Crystal, Case, Functional, Remark, Result
unsupported 2-cation-layer Hf0.5Zr0.5O2 (101) slab cleaved from the tetragonal P42/nmc phase, "indexed on a 3.6 × 3.6 × 5.2 Å cell, Hf and Zr in alternate planes, in-plane lattice relaxed, with areas as cut, bare", r²SCAN+rVV10, "not checked against measurements; the film left that phase as it relaxed, and what it became depends on the search", mean bond length of O bound to 3 cations (at the surface) 2.15 Å; mean Bader charge of O bound to 3 cations (at the surface) -1.34 e; mean bond length of O bound to 4 cations (at the surface) 2.15 Å; mean Bader charge of O bound to 4 cations (at the surface) -1.34 e
freestanding (-111)-oriented monoclinic ZrO2 (P21/c) thin film with a thickness of 3 cation layers, with 4 H2O taken up on each face per 44 Å² cell, r²SCAN+rVV10, not checked against measurements; some molecules are loosely bound and turn easily; sensitive to the arrangement of H, mean bond length of O bound to 3 cations (at the face with the higher vacuum level) 2.13 Å; mean Bader charge of O bound to 3 cations (at the face with the higher vacuum level) -1.32 e; mean bond length of O bound to 4 cations (at the face with the higher vacuum level) 2.19 Å; mean Bader charge of O bound to 4 cations (at the face with the higher vacuum level) -1.35 e; mean bond length of OH bound to 1 cation (at the face with the higher vacuum level) 2.17 Å; mean Bader charge of OH bound to 1 cation (at the face with the higher vacuum level) -0.70 e
isolated slab with 16 metal-atom layers built from bulk ferroelectric Pca21 HfO2 in the (011) orientation, "polar axis c, bare, faces named by its polarization as cut", r²SCAN+rVV10, "not checked against measurements; the film left that phase as it relaxed, and what it became depends on the search; the phase may yet survive in DFT; a lower form may have been missed", mean bond length of O bound to 3 cations (at the polarization's positive face) 2.14 Å; mean Bader charge of O bound to 3 cations (at the polarization's positive face) -1.31 e
"(0001)-cut slab of B4 (wurtzite, P63mc) ZnO with 2 cationic layers and vacuum on both sides", "2×2 cell, with 2 × (F⁻ added on the positive face and H⁺ added on the negative face) per 36 Å² cell", r²SCAN+rVV10, not checked against measurements, mean bond length of O bound to 3 cations (at the polarization's negative face) 1.90 Å; mean Bader charge of O bound to 3 cations (at the polarization's negative face) -1.25 e; mean bond length of OH bound to 3 cations (at the polarization's negative face) 2.06 Å; mean Bader charge of OH bound to 3 cations (at the polarization's negative face) -0.65 e